DFT results

TASK on r²SCAN geometries gives GaAlAs2:Be (P-4m2, 12.5% of Al sites, [Be] = 1.4×10²¹ cm⁻³) (ordered alloy, periodic array of neutral dopants, at the undoped r2SCAN lattice, no spin-orbit coupling) (remark: not checked against measurements) an EF depth below EV (undoped host in the RBA, same hole density p) of 0.296 eV and a N(EF) of the undoped host with rigid bands at the same hole concentration of 7.4e+21 per eV per cm³.
HSE06 predicts that a complex of W incorporated on the Hf sublattice and Y incorporated on the Hf sublattice in HZO (Pc) (an ordered alloy, in its lowest form at each charge) (remark: the supercell may bias an open shell's anisotropy; not checked against measurements) has a biaxial strain coefficient of the formation energy, (001) plane, tensile strain positive, charge state q = 0 of -31 meV/% and a slope of defect formation energy vs. axial tensile strain, uniaxial stress in the [100] direction, q = 0 of -5 meV/%.
r²SCAN ΔSCF predicts that an Al atom (bonded to 5 O at 1.90 to 1.97 Å and 1 F at 1.91 Å; bonded to the added F; 4.0 Å into the amorphous Al2O3 from the electrode's outer plane) at F on O's site (2.1 Å into the amorphous Al2O3 from the electrode's outer plane) in a stack of TaN(001)/a-Al2O3/TaN(001) MIM structure with 4.8 added oxygen atoms per nm² (remark: atoms' shifts narrowly missed their lab check; one small model of the interface; the stack has a lower, rebuilt form; the shift's zero is unsure by a few tenths of an eV; the frozen core made Al's shifts 12% off in test molecules) has an Al 2p BE shift (reference: mean peak position in defect-free amorphous Al2O3, 3–5.5 Å from the metal) of 0.72 eV.
r2SCAN predicts that an In atom (bonded to 6 O; 3.93 Å from the defect) at an O vacancy (charge 0; the missing O was bonded to 2 In and 1 Ga; nearest metals In at 1.6 Å, Ga at 1.8 Å, In at 2.7 Å, Ga at 3.0 Å and Ga at 3.3 Å) in amorphous In-Ga-O with In:Ga = 1:2 (remark: not checked against measurements; a learned potential made the glass; with the core hole its sign may differ) has an In 1s XPS binding energy shift (initial-state approximation) referenced to the mean of all In sites in the defect-free film of -0.47 eV and an initial-state In 1s core-level shift (CLS) from the same atom's binding energy in the pristine structure of 0.02 eV.